Within DFT (PBEsol), neutral Co_i in cubic Ba3Co4Ge4 (space group I-43m, No. 217) (33-atom cell, chemical potentials of the pure elements) is found to have an E_f of 2.18 eV.
Within hybrid DFT (HSE06), a neutral Ba vacancy in BaMg4Pd (space group Pmma) (24-atom cell, from the pure elements) (remark: doubtful: it includes the strain energy of another functional's geometry) is found to have an E_f of 2.09 eV.
Within MACE-MPA-0+D3(BJ) (machine-learned potential), a neutral S vacancy (site 2 of 2) in Ga8TeSe5S2 (space group P3m1) (48-atom cell, from the pure elements) (remark: doubtful) is found to have an E_f of 3.13 eV.
Neutral V_Se in tetragonal NaAlSe2 (space group I-42d, No. 122) (32-atom cell, chemical potentials of the pure elements) was studied in DFT (r2SCAN), where its E_f equals 3.31 eV.
Within DFT (r2SCAN), neutral V_Fe (site 2 of 4) in monoclinic Hf3MoFe8 (space group Cm, No. 8) (36-atom cell, chemical potentials of the pure elements) (remark: doubtful) is found to have an E_f of 3.15 eV.
Neutral V_Zn (site 1 of 4) in rhombohedral Mg3Zn4S2Se5 (space group R3m, No. 160) (42-atom cell, chemical potentials of the pure elements) was studied in r2SCAN+D3(BJ) (remark: doubtful: it includes the strain energy of another functional's geometry), where its E_f equals 4.00 eV.
Within optB88-vdW, neutral V_Zn (site 2 of 4) in orthorhombic Zn7SSe6 (space group Imm2, No. 44) (28-atom cell, chemical potentials of the pure elements) (remark: doubtful: it includes the strain energy of another functional's geometry) is found to have an E_f of 3.36 eV.
Within hybrid DFT (HSE06), neutral V_As in orthorhombic Zr3Ni4Sb2As2 (space group Fmm2, No. 42) (33-atom cell, chemical potentials of the pure elements) (remark: doubtful: it includes the strain energy of another functional's geometry) is found to have an E_f of 5.31 eV.
Neutral C_i in tetragonal ZrNbGe2Sb2 (space group P4mm, No. 99) (24-atom cell, chemical potentials of the pure elements) was studied in OFR2 (remark: doubtful: it includes the strain energy of another functional's geometry), where its E_f equals 2.11 eV.
Neutral V_I (site 2 of 2) in monoclinic CsAuI4O12 (space group C2, No. 5) (36-atom cell, chemical potentials of the pure elements) was studied in DFT (PBEsol), where its E_f equals 2.94 eV.
Neutral V_Cd in orthorhombic ordered Cd0.25Zn0.75Se0.5Te0.5 (space group Pmm2, No. 25) (32-atom cell, chemical potentials of the pure elements) was studied in DFT (LDA) (remark: doubtful: it includes the strain energy of another functional's geometry), where its E_f equals 2.60 eV.
Within r2SCAN+rVV10, neutral v_N (site 4 of 6) in tetragonal Hf3Zr2VN6 (space group P4mm, No. 99) (48-atom cell, chemical potentials of the pure elements) (remark: not the ground state; doubtful: it includes the strain energy of another functional's geometry) is found to have an E_f of 4.11 eV.
Within SevenNet-0 (machine-learned potential), neutral H_i in orthorhombic ordered InAs0.25Sb0.75 (space group Pmm2, No. 25) (32-atom cell, chemical potentials of the pure elements) is found to have an E_f of 0.56 eV.
Within MACE-MPA-0 (machine-learned potential), neutral V_Zn (site 1 of 2) in orthorhombic Mg3Zn4O7 (space group Imm2, No. 44) (28-atom cell, chemical potentials of the pure elements) is found to have an E_f of 4.78 eV.
A neutral Ag-on-La antisite in La2Ni3AgSi4 (space group P-4m2) (30-atom cell, from the pure elements) was studied in DFT (r2SCAN), where its E_f equals 4.20 eV.
A neutral S-on-Ga antisite (next to 1 Ga, 2 S and 1 Se) in a sheet of Ga2SeS (32-atom cell, from the pure elements) was studied in DFT (PBEsol), where its E_f equals 2.78 eV.
Neutral Pb_i in orthorhombic ordered PbS0.875Se0.125 (space group Cmmm, No. 65) (32-atom cell, chemical potentials of the pure elements) was studied in DFT (LDA) (remark: doubtful: it includes the strain energy of another functional's geometry), where its E_f equals 2.61 eV.
Within DFT (PBEsol), a neutral Ni vacancy (site 1 of 3) in FeNi7 (space group P4/mmm) (32-atom cell, Ni-rich) is found to have an E_f of 1.80 eV.
Within SevenNet-l3i5 (machine-learned potential), neutral V_Ti in rhombohedral Ti2Cr2C3N (space group R-3m, No. 166) (32-atom cell, chemical potentials of the pure elements) is found to have an E_f of 4.55 eV.
Neutral W_Al (site 1 of 6) in orthorhombic TiNbW2Al12 (space group Pmmm, No. 47) (32-atom cell, chemical potentials of the pure elements) was studied in hybrid DFT (HSE06) (remark: doubtful: it includes the strain energy of another functional's geometry), where its E_f equals 1.41 eV.
Neutral V_S in tetragonal Ca4Sb2S (space group I-42d, No. 122) (28-atom cell, chemical potentials of the pure elements) was studied in MS1 (remark: doubtful: it includes the strain energy of another functional's geometry), where its E_f equals 4.43 eV.
Within SevenNet-0 (machine-learned potential), neutral V_Cl (site 2 of 2) in rhombohedral ordered K0.5Na0.5SnCl3 (space group R3, No. 146) (40-atom cell, chemical potentials of the pure elements) is found to have an E_f of 1.88 eV.
Within SevenNet-0 (machine-learned potential), neutral V_C (next to 1 Mo and 3 Si) in rhombohedral Ti2Si2MoC5 (space group R3m, No. 160) (40-atom cell, chemical potentials of the pure elements) is found to have an E_f of 0.80 eV.
Within MS-B86bl, neutral Ti_Nb in rhombohedral Hf2NbTi2C5 (space group R-3m, No. 166) (40-atom cell, chemical potentials of the pure elements) (remark: doubtful: it includes the strain energy of another functional's geometry) is found to have an E_f of -0.56 eV.
Neutral V_Al (site 3 of 3) in tetragonal Y2NiAl8 (space group P4/mmm, No. 123) (33-atom cell, chemical potentials of the pure elements) was studied in rMS-RPBEl (remark: doubtful: it includes the strain energy of another functional's geometry), where its E_f equals 1.55 eV.
Within hybrid DFT (HSE06), neutral V_In (next to 6 In) in monoclinic CaPdIn4 (space group P21/m, No. 11) (24-atom cell, chemical potentials of the pure elements) (remark: doubtful: it includes the strain energy of another functional's geometry) is found to have an E_f of 1.09 eV.
Within DFT (r2SCAN), neutral Sn_i in hexagonal SnMoTe4 (space group P-6m2, No. 187) (24-atom cell, chemical potentials of the pure elements) (remark: doubtful: it includes the strain energy of another functional's geometry) is found to have an E_f of 0.32 eV.
Within PET-OMat-S (machine-learned potential), neutral Au_Sn in monoclinic Ca3Au9Sn2 (space group C2/m, No. 12) (28-atom cell, chemical potentials of the pure elements) is found to have an E_f of 0.26 eV.
Within hybrid DFT (HSE06), neutral S_Se (site 3 of 3) in trigonal ordered Mg0.125Zn0.875S0.625Se0.375 (space group P3m1, No. 156) (48-atom cell, chemical potentials of the pure elements) (remark: doubtful: it includes the strain energy of another functional's geometry) is found to have an E_f of -0.23 eV.
Neutral V_Se (next to 4 Hg) in trigonal Cd3Hg3S4Se2 (space group P3m1, No. 156) (36-atom cell, chemical potentials of the pure elements) was studied in hybrid DFT (HSE06) (remark: doubtful: it includes the strain energy of another functional's geometry), where its E_f equals 1.89 eV.
Within DFT (PBEsol), a neutral Pd vacancy (site 4 of 5) in MnPd14Ga (space group P4/mmm) (32-atom cell, from the pure elements) is found to have an E_f of 1.24 eV.
Within optPBE-vdW, neutral O_i in tetragonal MoPd2 (space group I4/mmm, No. 139) (27-site supercell, μ_Pd at the Pd-rich limit) (remark: doubtful: it includes the strain energy of another functional's geometry) is found to have an E_f of -0.39 eV.